At the r2SCAN level, the (100) face of Mg$_2$ZnN$_2$ [C2/m, no. 12] (18.5 Å film) shows a theoretical smallest direct gap of 1.124 eV.
According to MVS, the (11-20) surface of AlSiCN [P3m1] (10.8 Å film) has a theoretical smallest direct gap of 2.848 eV.
At the HSE06+D3(BJ) level, AuGaBrI3 [P1] shows a theoretical smallest direct gap of 2.981 eV and a hole mass (harmonic mean over directions) of 0.677 m_e.
At the evGW0@r²SCAN level, a free-standing 2D crystal of rhombohedral WS$_2$ (2 layers) shows a theoretical smallest direct gap of 2.705 eV. As measured, bulk WS2 (3R, R3m) has a smallest direct gap of 2.06 eV (77 K, A exciton transition energy, exciton binding not added).
According to HSE06, the (001) surface of Ca2LaSbO6 [P21/c] (8.2 Å film) (remark: doubtful: the cells may differ in a second way, such as a distortion that only some of them made, so their differences needn't come from the stated change) has a theoretical smallest direct gap of 4.516 eV.
According to r²SCAN+D3(BJ), a free-standing 2D crystal of InSe$_2$ [C2/m, no. 12] (1 layer) has a theoretical smallest direct gap of 1.152 eV.
At the HSE06 level, the (100) face of FrNa$_2$AsS$_4$ [I$\bar{4}$2m, no. 121] (10.8 Å film) shows a theoretical smallest direct gap of 3.295 eV.
According to rVV10, a free-standing 2D crystal of W$_2$SeTe$_3$ [Pmc2$_1$, no. 26] (1 layer) has a theoretical smallest direct gap of 1.107 eV.